DFT results

Calculations on the aqueous cleavage of the Si-O bond of Si(C(CH3)3)(OH)2-OSiH3 (a cluster model of a low-k film or a silane's monolayer) by HF with H3O⁺ (3 further explicit waters, etchant at 1 mol/L, its parts already together, associative path) with ωB97M-V/C-PCM//B3LYP-D4 (remark: this method missed its lab check; the change with temperature is unreliable) yield a log10 of the per-bond transition state theory rate in s⁻¹ at 80 °C with 1 M preformed etchant complex of 0.1.

Calculations on the aqueous reaction of water with the SiO₂ model cluster Si(OH)F₂-OSiH₃ that breaks the Si–O bond (no further explicit solvent waters, etchant at 1 M, associative pathway) with ωB97M-V/C-PCM//B3LYP-D4 (remark: this method missed its lab check; the change with temperature is unreliable) yield a log10 of the reaction rate per bond in 1/s from the Eyring equation for pure water at 80 °C of -5.9 and a log10 of the reaction rate per bond in 1/s from the Eyring equation for pure water at 160 °C of -3.4.